Calculated properties

Task: estimate the r²SCAN+rVV10 result for a surface Ge atom (bonded to H and 3 Ge; 1.6 Å below the adsorbate-free surface's top heavy atom) beside reacted SiHCl3 (split into Cl3HOSi (with OH from the slab, with no bond to the surface) and H (on Ge)) on Ge(100)-2×1 surface saturated with H–Ge–Ge–OH dimers, all oriented the same way within a row (surface concentration Γ = 0.78 nm⁻²) (remark: other products may be lower).
Answer: interatomic distance between bonded Ge and H atoms 1.53 Å, length of the shortest germanium–germanium bond 2.44 Å and maximum bond distance r_max(Ge–Ge) 2.49 Å